DFT results

Compound; Symmetry; Method; Result
orthorhombic AgPdInO4; Imma; DFT (r2SCAN); "electron effective mass along the b axis 0.36 mₑ; effective mass of electrons along the crystallographic c axis 0.49 mₑ; conduction-band effective mass along a 0.74 mₑ"
KNa2AlP2; Ibam; r²SCAN+rVV10; "effective mass of electrons along the crystallographic c axis 0.24 mₑ; conduction-band effective mass along a 0.25 mₑ; electron effective mass along the b axis 0.52 mₑ"
monoclinic Na2AgIrF8; P2/m; DFT (r2SCAN); "electron effective mass along the b axis 9.1 mₑ; conduction-band effective mass along a 15 mₑ"
tetragonal PbCrF4; I4/mcm; r²SCAN+U; "electron effective mass in the ab plane 0.67 mₑ; effective mass of electrons along the crystallographic c axis 0.57 mₑ"
triclinic C12H17ClN4O; P-1; r²SCAN+rVV10; "electron effective mass me* at 9° to [110] 12 mₑ; electron effective mass me* at 13° to [1−11] 42 mₑ"
triclinic C4H14N2O10S2V; P-1; r²SCAN+U+rVV10; conduction-band effective mass along a 2.6 mₑ
tetragonal Ba4CaZr5O15; P4/mmm; DFT (r2SCAN); "electron effective mass in the ab plane 0.53 mₑ; effective mass of electrons along the crystallographic c axis 0.74 mₑ"
trigonal SrErInCl6; P-31c; r²SCAN+rVV10; "electron effective mass in the ab plane 2.6 mₑ; effective mass of electrons along the crystallographic c axis 0.97 mₑ"